Calculated properties

## VNi in P4/nmm, no. 129
WC results
computed band gap: 0.00 eV

## ordered Cs$_{0.5}$Na$_{0.5}$MgAs in P4mm, no. 99
WC results
hole mass (harmonic mean over directions): 0.576 m_e

## Ga3BNP3 in Amm2
PET-OMAD-S (machine-learned potential) results
elastic Debye temperature: 524.4 K

## InGa$_4$AsN$_3$Sb in Cm, no. 8
PBEsol results
volume: 16.7 Å³ per atom